First-principles data

* gaseous Ni(CO)3(thf), thf: tetrahydrofuran: PBE0-D3(BJ) Ni-C distance (centre to ligand) 1.779 Å, Ni-O distance (centre to ligand) 2.164 Å, intrinsic atomic orbital charge on the central Ni 0.61 e, Bader charge on the central Ni 0.53 e
* gas-phase protolysis NiCp2 + N2H4 → Ni(NH2NH)Cp + CpH: ωB97X-D3(BJ) Ni-C distance (reacting bond in the first reactant) 2.19 Å, Ni-C Mayer bond order (reacting bond in the first reactant) 1.87, Hirshfeld charge on the Ni in the first reactant 0.23 e, H-N distance (reacting bond in the second reactant) 1.02 Å, H-N Mayer bond order (reacting bond in the second reactant) 0.99
* gaseous Ni(CO)(N2)⁺, doublet, cation of: carbonyl(dinitrogen)nickel: ωB97X-D3(BJ) Ni-C distance 1.914 Å, Ni-N distance (center to ligand) 1.958 Å, C-Ni-N angle 180 degrees
* gaseous Ni(CO)3(SMe2), name: tricarbonyl(dimethyl sulfide)nickel: ωB97X-D3(BJ) Ni-C distance (center to ligand) 1.814 Å, Ni-S distance 2.293 Å, smallest C-Ni-C angle 112 degrees, largest C-Ni-C angle 113 degrees, smallest C-Ni-S angle 105 degrees, largest C-Ni-S angle 106 degrees
* the transition state of the gas-phase ligand exchange Ni(CH2CHCH2)Cp + AlH3 → NiH(CH2CHCH2) + AlH2Cp, singlet path, step 1 of 2: ωB97X-D3(BJ) Ni-C distance (bond that the reaction breaks) 2.14 Å, Ni-C Mayer bond order (bond that the reaction breaks) 1.48, Al-H distance (bond that the reaction breaks) 1.60 Å, Al-H Mayer bond order (bond that the reaction breaks) 0.77, Ni-H distance (bond that the reaction forms) 2.13 Å, Ni-H Mayer bond order (bond that the reaction forms) 0.17